Simulation summary

Compound, Case, Functional, Remark, Initial-state ΔBE(O 1s) vs. the O mean in the defect-free film [eV], "O 1s BE shift (initial state only, same atom, defective minus pristine) [eV]"
amorphous InGaZnO4 (cooled at 270 K/ps), "O atom (bonded to 1 In and 2 Ga; 3.01 Å from the defect) at interstitial H (charge -1; as a hydroxyl; nearest metals Ga at 2.2 Å, Ga at 2.3 Å, Ga at 2.6 Å, Zn at 2.7 Å and Ga at 2.8 Å)", r2SCAN, "not checked against measurements; a learned potential made the glass; metals trap two of the electrons, and in HSE06 such forms are almost never as stable as charge +1; includes a lasting rearrangement of the glass; without the cell's charged background, about 0.2 eV higher per unit of positive charge; with the core hole its sign may differ", 0.14, 0.12
amorphous Ga2O3, "O atom (bonded to 2 Ga; to 3 Ga without the defect; 1.92 Å from the defect) at interstitial H (charge +1; as a hydroxyl; nearest metals Ga at 2.4 Å, Ga at 2.5 Å, Ga at 2.7 Å, Ga at 3.1 Å and Ga at 3.3 Å)", r2SCAN, "not checked against measurements; a learned potential made the glass; includes a lasting rearrangement of the glass; without the cell's charged background, about 0.2 eV higher per unit of positive charge; with the core hole its sign may differ", -0.74, -1.08
"indium gallium oxide (amorphous, 1 In per 1 Ga)", "O atom (bonded to 2 In and 1 Ga; 2.88 Å from the defect) at interstitial H (charge -1; as H on metal; nearest metals In at 1.8 Å, Ga at 2.7 Å, In at 2.8 Å, Ga at 2.9 Å and Ga at 3.1 Å)", r2SCAN, "not checked against measurements; a learned potential made the glass; usually not the lowest form at this charge; without the cell's charged background, about 0.2 eV higher per unit of positive charge; with the core hole its sign may differ", -0.23, -0.13
"amorphous mixed oxide of indium, gallium and zinc in the atomic proportions 5:1:3", "O atom (bonded to 1 In, 1 Ga and 2 Zn; 3.09 Å from the defect) at an O vacancy (charge 0; the missing O was bonded to 1 Ga and 2 Zn; nearest metals Ga at 1.6 Å, Zn at 1.7 Å, Zn at 1.7 Å, Zn at 3.0 Å and Zn at 3.2 Å)", r2SCAN, not checked against measurements; a learned potential made the glass; with the core hole its sign may differ, -0.09, -0.01
"indium zinc oxide (amorphous, 1 In per 2 Zn)", "O atom (bonded to 2 In and 2 Zn; 3.00 Å from the defect) at an O vacancy (charge +2; the missing O was bonded to 3 In and 1 Zn; nearest metals In at 2.3 Å, Zn at 2.5 Å, In at 2.7 Å, In at 3.2 Å and In at 3.3 Å)", r2SCAN, "not checked against measurements; a learned potential made the glass; without the cell's charged background, about 0.2 eV higher per unit of positive charge; with the core hole its sign may differ", 0.19, 0.11
"amorphous mixed oxide of indium, gallium and zinc in the atomic proportions 2:1:3", "O atom (bonded to 2 In and 2 Zn; 3.81 Å from the defect) at interstitial H (charge -1; as H on metal; nearest metals Zn at 1.6 Å, Zn at 1.9 Å, Zn at 2.1 Å, Zn at 2.3 Å and Zn at 3.0 Å)", r2SCAN, "not checked against measurements; a learned potential made the glass; usually not the lowest form at this charge; without the cell's charged background, about 0.2 eV higher per unit of positive charge; with the core hole its sign may differ", 0.19, -0.17
"amorphous mixed oxide of indium, gallium and zinc in the atomic proportions 2:1:1", "O atom (bonded to 1 Ga and 2 Zn; 3.63 Å from the defect) at interstitial H (charge -1; as H on metal; nearest metals Ga at 1.7 Å, Ga at 1.7 Å, Ga at 2.8 Å, Ga at 3.1 Å and Zn at 3.3 Å)", r2SCAN, "not checked against measurements; a learned potential made the glass; usually not the lowest form at this charge; without the cell's charged background, about 0.2 eV higher per unit of positive charge; with the core hole its sign may differ", -0.44, 0.09
amorphous In-Ga-Zn oxide (In:Ga:Zn = 1:3:2), "O atom (bonded to 3 Ga; 2.84 Å from the defect) at an O vacancy holding two H (charge +2; as one H on metal and a hydroxyl; the missing O was bonded to 2 Ga and 1 Zn; nearest metals Ga at 1.9 Å, Ga at 2.0 Å, Zn at 2.9 Å, Ga at 3.3 Å and Ga at 3.3 Å)", r2SCAN, "not checked against measurements; a learned potential made the glass; without the cell's charged background, about 0.2 eV higher per unit of positive charge; with the core hole its sign may differ", 0.91, 0.36
"indium zinc oxide (amorphous, 1 In per 1 Zn)", "O atom (bonded to 4 Zn; 3.35 Å from the defect) at an O vacancy holding one H (charge +1; as H on metal; the missing O was bonded to 3 In and 1 Zn; nearest metals Zn at 1.9 Å, In at 2.2 Å, In at 2.6 Å, In at 2.7 Å and Zn at 2.7 Å)", r2SCAN, "not checked against measurements; a learned potential made the glass; without the cell's charged background, about 0.2 eV higher per unit of positive charge; with the core hole its sign may differ", -0.18, 0.10
"indium zinc oxide (amorphous, 1 In per 3 Zn)", "O atom (bonded to 2 In and 2 Zn; 3.66 Å from the defect) at an O vacancy (charge 0; the missing O was bonded to 4 Zn; nearest metals Zn at 1.5 Å, Zn at 1.9 Å, Zn at 2.2 Å, Zn at 2.3 Å and Zn at 3.3 Å)", r2SCAN, not checked against measurements; a learned potential made the glass; includes a lasting rearrangement of the glass; with the core hole its sign may differ, -0.01, -0.09
amorphous In-Ga-Zn oxide (In:Ga:Zn = 1:1:2), "O atom (bonded to 1 Ga and 3 Zn; 3.98 Å from the defect) at an O vacancy holding one H (charge -1; as H on metal; the missing O was bonded to 1 Ga and 2 Zn; nearest metals Ga at 1.8 Å, Zn at 2.0 Å, Zn at 2.6 Å, Zn at 3.2 Å and Zn at 3.7 Å)", r2SCAN, "not checked against measurements; a learned potential made the glass; it may ionize in a larger cell; metals trap two of the electrons, and in HSE06 such forms are almost never as stable as charge +1; includes a lasting rearrangement of the glass; without the cell's charged background, about 0.2 eV higher per unit of positive charge; with the core hole its sign may differ", 0.46, 0.04
"amorphous mixed oxide of indium, gallium and zinc in the atomic proportions 4:2:3", "O atom (bonded to 2 In and 2 Zn; 3.26 Å from the defect) at an O vacancy (charge 0; the missing O was bonded to 3 In and 1 Zn; nearest metals In at 1.7 Å, In at 2.1 Å, Zn at 2.4 Å, In at 2.7 Å and Zn at 3.1 Å)", r2SCAN, not checked against measurements; a learned potential made the glass; it may ionize in a larger cell; with the core hole its sign may differ, 0.42, 0.16
"amorphous mixed oxide of indium, gallium and zinc in the atomic proportions 1:2:1", "O atom (bonded to 2 In and 2 Zn; 3.00 Å from the defect) at interstitial H (charge -1; as a hydroxyl; nearest metals Zn at 2.3 Å, Ga at 2.4 Å, Zn at 2.9 Å, In at 2.9 Å and Ga at 3.0 Å)", r2SCAN, "not checked against measurements; a learned potential made the glass; metals trap two of the electrons, and in HSE06 such forms are almost never as stable as charge +1; includes a lasting rearrangement of the glass; without the cell's charged background, about 0.2 eV higher per unit of positive charge; with the core hole its sign may differ", 0.03, -0.01
"indium zinc oxide (amorphous, 1 In per 5 Zn)", "O atom (neighbours Zn at 1.99 Å (which has 4 O), In at 2.05 Å (5 O), In at 2.12 Å (5 O); 3.88 Å from the defect) at an O vacancy holding two H (charge 0; as two H on metals; the missing O was bonded to 1 In and 3 Zn; nearest metals Zn at 2.0 Å, Zn at 2.1 Å, In at 2.4 Å, Zn at 2.6 Å and Zn at 2.6 Å)", r2SCAN, not checked against measurements; a learned potential made the glass; with the core hole its sign may differ, -0.27, -0.58
"amorphous mixed oxide of indium, gallium and zinc in the atomic proportions 1:3:6", "O atom (bonded to 1 Ga and 2 Zn; 3.85 Å from the defect) at an O vacancy holding one H (charge -1; as H on metal; the missing O was bonded to 1 Ga and 3 Zn; nearest metals Zn at 1.4 Å, Zn at 1.4 Å, Zn at 1.6 Å, Zn at 3.4 Å and Zn at 3.4 Å)", r2SCAN, "not checked against measurements; a learned potential made the glass; metals trap two of the electrons, and in HSE06 such forms are almost never as stable as charge +1; without the cell's charged background, about 0.2 eV higher per unit of positive charge; with the core hole its sign may differ", 0.10, -0.10
"amorphous mixed oxide of indium, gallium and zinc in the atomic proportions 3:1:1", "O atom (bonded to 3 In and 1 Zn; 2.82 Å from the defect) at an O vacancy holding two H (charge +2; as one H on metal and a hydroxyl; the missing O was bonded to 2 In and 2 Zn; nearest metals In at 2.0 Å, Zn at 2.2 Å, In at 2.4 Å, Zn at 2.7 Å and Zn at 3.1 Å)", r2SCAN, "not checked against measurements; a learned potential made the glass; without the cell's charged background, about 0.2 eV higher per unit of positive charge; with the core hole its sign may differ", 0.48, 0.36
"amorphous mixed oxide of indium, gallium and zinc in the atomic proportions 3:1:2", "O atom (bonded to 1 In and 2 Zn; to 2 In and 2 Zn without the defect; 2.67 Å from the defect) at an O vacancy holding one H (charge +1; as H on metal; the missing O was bonded to 3 In and 1 Zn; nearest metals Zn at 1.7 Å, In at 2.2 Å, In at 2.5 Å, In at 2.6 Å and In at 3.4 Å)", r2SCAN, "not checked against measurements; a learned potential made the glass; includes a lasting rearrangement of the glass; without the cell's charged background, about 0.2 eV higher per unit of positive charge; with the core hole its sign may differ", -0.18, -0.26
"amorphous mixed oxide of indium, gallium and zinc in the atomic proportions 4:1:1", "O atom (bonded to 2 In, 1 Ga and 1 Zn; 3.74 Å from the defect) at interstitial H (charge -1; as H on metal; nearest metals In at 1.9 Å, Zn at 2.0 Å, In at 2.0 Å, Ga at 3.2 Å and In at 3.5 Å)", r2SCAN, "not checked against measurements; a learned potential made the glass; usually not the lowest form at this charge; without the cell's charged background, about 0.2 eV higher per unit of positive charge; with the core hole its sign may differ", -0.05, -0.04